formula  case  method  remark  result
polar o-phase (Pca21) HfO2 (111) film with 8 layers of metal ions and vacuum on both sides  polar along c, added OH⁻/H⁺ ion pairs at 1 per 45 Å² cell, anion on the positive face and cation on the negative  r2SCAN+rVV10  not checked against measurements  percent change in the distance between cation planes 1 and 2 with respect to the bulk (counting from the positively polarized surface) 0.4 %; percent change in the distance between cation planes 2 and 3 with respect to the bulk (counting from the positively polarized surface) -0.2 %; percent change in the distance between cation planes 3 and 4 with respect to the bulk (counting from the positively polarized surface) 0.0 %; percent change in the distance between cation planes 4 and 5 with respect to the bulk (counting from the positively polarized surface) 0.0 %; percent change in the distance between cation planes 5 and 6 with respect to the bulk (counting from the positively polarized surface) 0.0 %; percent change in the distance between cation planes 6 and 7 with respect to the bulk (counting from the positively polarized surface) 0.2 %
a free-standing (101) film of 8 cation layers cut from polar orthorhombic (Pca21) ZrO2  polar axis c, with 1 × (3 O replaced by 2 N) on each face per 37 Å² cell, faces named by its polarization as cut  r2SCAN+rVV10  not checked against measurements; the film left that phase as it relaxed, and what it became depends on the search  percent change in the distance between cation planes 1 and 2 with respect to the bulk (counting from the positively polarized surface) -25.6 %; percent change in the distance between cation planes 2 and 3 with respect to the bulk (counting from the positively polarized surface) 14.7 %; percent change in the distance between cation planes 3 and 4 with respect to the bulk (counting from the positively polarized surface) -11.4 %; percent change in the distance between cation planes 4 and 5 with respect to the bulk (counting from the positively polarized surface) 11.4 %; percent change in the distance between cation planes 5 and 6 with respect to the bulk (counting from the positively polarized surface) -10.6 %; percent change in the distance between cation planes 6 and 7 with respect to the bulk (counting from the positively polarized surface) 14.1 %
a free-standing (111) film of 5 cation layers cut from polar orthorhombic (Pca21) Hf0.5Zr0.5O2  polar axis c, Hf and Zr in alternate planes, with 1 × (F⁻ added on the positive face and O replaced by F on the negative face) per 45 Å² cell  r2SCAN+rVV10  not checked against measurements  percent change in the distance between cation planes 1 and 2 with respect to the bulk (counting from the positively polarized surface) 0.2 %; percent change in the distance between cation planes 2 and 3 with respect to the bulk (counting from the positively polarized surface) -0.2 %; percent change in the distance between cation planes 3 and 4 with respect to the bulk (counting from the positively polarized surface) 0.1 %; percent change in the distance between cation planes 4 and 5 with respect to the bulk (counting from the positively polarized surface) -0.4 %
substrate-free TiO2 film (tetragonal rutile, P42/mnm) with (101) orientation and 6 layers of cations  2×1 slab model with a 50 Å² cross section, 2 HF added to each of its two faces  r2SCAN+rVV10  not checked against measurements  expansion (+) or contraction (−) of the 1–2 cation layer spacing relative to bulk (numbering starts at the outermost layer, both faces averaged) -1.3 %; expansion (+) or contraction (−) of the 2–3 cation layer spacing relative to bulk (numbering starts at the outermost layer, both faces averaged) 1.8 %; expansion (+) or contraction (−) of the 3–4 cation layer spacing relative to bulk (numbering starts at the outermost layer, both faces averaged) -1.4 %